DFT results

* hexagonal CsYbS$_{2}$ (P6$_{3}$/mmc): DD-PBE0 (remark: 4f levels left out) calculated smallest direct gap 4.190 eV